ullmannite-type PdSbTe
functional: DFT (PBE)
remark: doubtful: it includes the strain energy of another functional's geometry
enthalpy of formation: -0.3 eV/atom

KAgGeO3 (C2/c)
functional: PBE+D3(BJ)
remark: doubtful: it includes the strain energy of another functional's geometry
enthalpy of formation: -1.3 eV/atom

Al4AsP2Sb (Pmm2)
functional: DFT (PBE)
enthalpy of formation: -0.4 eV/atom

MgCo6Ge6 (P6/mmm)
functional: PET-OMat-S (machine-learned potential)
enthalpy of formation: -0.2 eV/atom

Ga3Al2Sb5 (Imm2)
functional: PET-OMAD-S (machine-learned potential)
enthalpy of formation: -0.1 eV/atom

LaSc7 (P-6m2)
functional: DFT-LDA
remark: doubtful: it includes the strain energy of another functional's geometry
enthalpy of formation: 0.1 eV/atom

HfW2TiO8 (Pmmm)
functional: DFT (PBEsol)
remark: doubtful: it includes the strain energy of another functional's geometry
enthalpy of formation: -2.7 eV/atom

Sn2Pb2P2BrCl (P2/m)
functional: DFT-LDA
enthalpy of formation: -0.5 eV/atom

Na2CoSnO4 (C2/m)
functional: DFT (r2SCAN)
remark: doubtful: it includes the strain energy of another functional's geometry
enthalpy of formation: -1.7 eV/atom

Co3Al4 (Cm)
functional: DFT (PBEsol)
enthalpy of formation: -0.4 eV/atom

wolframite-type indium tantalate
functional: DFT (PBEsol)
enthalpy of formation: -2.4 eV/atom

InBP2 (P3m1)
functional: r2SCAN+SOC
remark: doubtful: it includes the strain energy of another functional's geometry
enthalpy of formation: 0.1 eV/atom

zinc oxide (ZnO)
functional: PW91
enthalpy of formation: -1.5 eV/atom
observed: formation enthalpy = -350.46 kJ/mol (zincite, 298 K)

Sn2Pt2S7Se (Cm), free-standing 2D crystal, 1 monolayer
functional: PET-OMat-S+D3(BJ) (machine-learned potential)
enthalpy of formation: -0.4 eV/atom

CsRbAs2O4 (Pmc2_1)
functional: SCAN
remark: doubtful: it includes the strain energy of another functional's geometry
enthalpy of formation: -1.7 eV/atom

GaAl3N4 (P3m1)
functional: PBE+D4
remark: doubtful: it includes the strain energy of another functional's geometry
enthalpy of formation: -1.3 eV/atom

Zn6Te4SSe (P-4m2)
functional: DFT-LDA
enthalpy of formation: -0.5 eV/atom

ScHf4AlN2 (P-6m2)
functional: DFT (PBE)
remark: doubtful: it includes the strain energy of another functional's geometry
enthalpy of formation: -1.1 eV/atom

TaV2W3 (Cmmm)
functional: DFT-LDA
enthalpy of formation: -0.1 eV/atom

GeBiSbTe4 (R3m)
functional: DFT (r2SCAN)
remark: doubtful: it includes the strain energy of another functional's geometry
enthalpy of formation: -0.1 eV/atom

RuCoAl2 (P4/mmm)
functional: DFT (PBEsol)
enthalpy of formation: -0.6 eV/atom

Mg3Cd3Se4S2 (Cm)
functional: PBE+D2
remark: doubtful: it includes the strain energy of another functional's geometry
enthalpy of formation: -0.8 eV/atom

SnSi2N4 (Pm)
functional: PET-MAD-S 1.6 (machine-learned potential)
enthalpy of formation: -0.6 eV/atom

SnSSe (P3m1), free-standing 2D crystal, 1 monolayer
functional: DFT-LDA
enthalpy of formation: -0.3 eV/atom

Zn3SSe2 (P63mc)
functional: PET-OMAD-S (machine-learned potential)
enthalpy of formation: -0.7 eV/atom

lithium hafnate (Li2HfO3) (C2/m)
functional: MACE-MPA-0 (machine-learned potential)
enthalpy of formation: -3.0 eV/atom
observed: Li2HfO3 (monoclinic, C2/c): formation enthalpy = -1774 kJ/mol (298 K)

BaMnAu2 (P4/mmm)
functional: MACE-MPA-0 (machine-learned potential)
enthalpy of formation: -0.2 eV/atom

Ba2SnPbO6 (Fm-3m)
functional: MACE-MPA-0 (machine-learned potential)
enthalpy of formation: -2.1 eV/atom

rhombohedral SbI3 (R-3), sheet, 1 layer
functional: r2SCAN+D3(BJ)
enthalpy of formation: -0.6 eV/atom

γ-Si2GeN4
functional: PBE+D3(BJ)
remark: doubtful: it includes the strain energy of another functional's geometry
enthalpy of formation: -0.9 eV/atom

Ni2AuSn (Fm-3m)
functional: DFT (PBE)
remark: doubtful: it includes the strain energy of another functional's geometry
enthalpy of formation: -0.1 eV/atom

Si4GeC2Sn (Pm)
functional: DFT (PBEsol)
enthalpy of formation: 0.3 eV/atom